Computed values

When NaMg3AlS5 [P1] is calculated with r2SCAN+rVV10, the E_form is -1.51 eV/atom.